DFT results

r²SCAN predicts that titanium oxide (TiO) (Pm-3m, no. 221) has a shear modulus of 65 GPa and a Young's modulus (Y) of 178 GPa.
r2SCAN+rVV10 predicts that sodium tantalum antimonide (NaTa2Sb) (P4/nmm, no. 129) has a shear modulus of 25 GPa and a Young's modulus (Y) of 64 GPa.
r2SCAN+U gives yttrium hafnium molybdenum oxide (Y18HfMo5O36) (P-3, no. 147) a shear modulus of 60 GPa and a Young's modulus (Y) of 160 GPa.
r2SCAN+U gives sodium nickel oxide (NaNi3O6) (C2/m, no. 12) a shear modulus of 44 GPa and a Young's modulus (Y) of 110 GPa.